First-principles data

crystal, system, method, remark, rhodium-103 principal hyperfine constant smallest in magnitude [MHz], ¹⁰³Rh principal hyperfine coupling of intermediate magnitude [MHz], largest-magnitude principal value of the ¹⁰³Rh hyperfine tensor [MHz], core-polarisation contribution to the isotropic ¹⁰³Rh hyperfine constant [MHz]
B1 MgO, "point defect Rh_Mg, charge +2, spin 1/2, about D4h symmetry, nucleus: Rh with 6 O at 1.99 to 2.04 Å, part of the defect and with the most spin", HSE06, "transition-metal guests' couplings missed their lab check; the orbital term is left out, and may be large", 18.2, 18.2, 93.6, 14.8